HSE12 predicts that Al3GaMn4Nb4Ni4 in P-43m, No. 215 (remark: doubtful: it includes the strain energy of another functional's geometry) has an energy of mixing from NbMnNiAl and NbMnNiGa in the F-43m structure of -0.248 meV/atom.